Task: estimate the r²SCAN result for niobium hafnium silicide (Nb₂HfSi₆) (C222).
Answer: volume 15.0 Å³ per atom

Task: estimate the r²SCAN result for ordered PtIrSi₀.₅Ge₁.₅ (Pm) (on the lattice of Pt2Ni2SiGe3).
Answer: mean distance to the nearest neighbour 2.410 Å and mean distance from the Ir site to its 10 nearest neighbours 2.620 Å